{"compound": "Ge(100)-(2×1):H with one H per dimer atom versus amorphous SiO2 with 4.1 OH nm⁻²", "system": "initial uptake of BCl3 with no inhibitor, precursor partial pressure 10 Pa", "method": "transition-state theory on rev-vdW-DF2//r2SCAN+rVV10 (no better than guessing on published processes)", "remark": "this method missed its lab check on sticking probabilities; first steps on ideal surfaces, not a film's selectivity; one patch of a glass that a learned potential made; the limits are for a further step that takes 1 s or no time; the slab has a lower form; this approach missed its lab check on selectivity", "lower-bound log10 uptake selectivity (rate on H-terminated Ge over rate on SiO2) at 400 °C": -10.4, "lower-bound log10 uptake selectivity (rate on H-terminated Ge over rate on SiO2) at 500 °C": -9.0, "lower-bound log10 uptake selectivity (rate on H-terminated Ge over rate on SiO2) at 600 °C": -7.9, "high end of the range of log10(rate of uptake on Ge with H termination / rate on SiO2) at 400 °C": -3.8, "high end of the range of log10(rate of uptake on Ge with H termination / rate on SiO2) at 500 °C": -3.3, "high end of the range of log10(rate of uptake on Ge with H termination / rate on SiO2) at 600 °C": -2.8}